{"formula": "Ag₃CuZn₁₂", "sg": "P4/mmm, no. 123", "xc": "optPBE-vdW", "electronic density of states near the Fermi level (within about 0.4 eV) [states/eV per atom]": 0.288}
{"formula": "Zr₃V₂C₅", "sg": "C2/m, no. 12", "case": "neutral Zr-on-vanadium antisite defect, 30 atoms per supercell", "xc": "r²SCAN+D3(BJ)-ATM", "electronic density of states near the Fermi level (within about 0.4 eV) [states/eV per atom]": 0.351}